DFT results

formula & symmetry & system & functional & remark & result \\
\hline
S at the Σ9 (114)[1-10] symmetric tilt grain boundary in fcc Ir & - & one solute atom per 1.25 nm² & RPBE & only its sign in r2SCAN was checked against measurements; the parted cell's thin grains changed as it relaxed & free-surface minus interface segregation energy per solute atom (Rice-Wang, negative = embrittling), with the solute at its as-cleaved surface site -3.22 eV \\
T-phase (P42/nmc) HfO$_2$ (112) film with 8 layers of metal ions and vacuum on both sides & - & both surfaces with 1 × (2 F in place of one O) per 36 Å² cell each, indexed to a 3.6 Å × 3.6 Å × 5.2 Å cell & r²SCAN+rVV10 & not checked against measurements; it may have no barrier to the lower form; only metastable & effective coordination number (ECoN) of cation layer 1, counted from the surface (average of the two surfaces) 5.6; effective coordination number (ECoN) of cation layer 2, counted from the surface (average of the two surfaces) 6.1; effective coordination number (ECoN) of cation layer 3, counted from the surface (average of the two surfaces) 6.7; effective coordination number (ECoN) of cation layer 4, counted from the surface (average of the two surfaces) 6.2 \\
polar Pca2_1 Hf$_{0.5}$Zr$_{0.5}$O$_2$(111) slab between the (0001) faces of two ruthenium electrodes shorted together & - & 6 cation planes thick, ordered alloy, hcp Ru strained to fit the film, abrupt single-domain model, polarization counted from cubic fluorite, with 1/4 O removed for each outermost cation at its top interface & r²SCAN+rVV10 & not checked against measurements; such voltages were far off in lab checks, mostly with the wrong sign & built-in bias V$_{bi}$ (TE minus BE electron barrier, D = 0) -0.14 V \\
H interstitial in an amorphous Ga-Zn mixed oxide (Ga:Zn = 1:1 by moles of metal) & - & averaged over samples, Fermi level at E$_C$, chemical potential from ½H$_2$ & hybrid DFT (HSE06) & a learned potential made the glass; the activation energy is too high, to judge by measurements & formation energy of the most stable site plus percolation barrier for migration, charge +1 0.88 eV \\
C2/m β-Ga$_2$O$_3$ as a free-standing ($\bar{2}$01) film of 4 cation layers & - & bare slab, Miller indices for a 12.2 × 3.0 × 5.8 Å cell & r²SCAN+rVV10 & not checked against measurements; the film left that phase as it relaxed, and what it became depends on the search & excess stress per surface in the direction of the 3.04 Å cell edge (positive values tensile) -2.81 N/m; surface excess stress per side of the slab, at right angles to the 3.04 Å cell axis (negative if compressive) -2.34 N/m; per-face excess shear stress magnitude along the 3.04 Å cell vector 0.01 N/m \\
the first intermediate in the aqueous cleavage of the Si-H bond of Si(GeH3)2F-H (a cluster model of SiGe) by HF2⁻ & - & 3 further explicit waters, etchant at 1 mol/L, associative path; at this point: adduct & B3LYP-D4/C-PCM & - & Si–H distance to the leaving group 1.485 Å \\
L12 GaPt$_3$ & Pm$\bar{3}$m & r2SCAN-relaxed structure & r²SCAN + SOC & the lattice has imaginary phonons at 295 K in one or more functionals & Sharvin conductance per unit area through the (001) plane 0.570 ×10¹⁵ S/m²; Sharvin conductance per unit area through the (110) plane 0.535 ×10¹⁵ S/m²; Sharvin conductance per unit area through the (111) plane 0.567 ×10¹⁵ S/m² \\
Cu & Fm$\bar{3}$m & Os replacing Cu at the peak of the γ-surface path for a 1/2[1$\bar{1}$0] displacement on (110) & DFT (r2SCAN) & - & Bader charge of Os at the site nearest the fault plane -0.37 e; nearest-neighbor distance of Os on the site nearest the fault plane 2.399 Å; Bader charge on Os in the bulk-like region far from the fault -0.42 e; shortest bond length of Os in the bulk-like region away from the fault 2.555 Å; defect relaxation volume away from the fault, in the bulk-like region 3.6 Å3 \\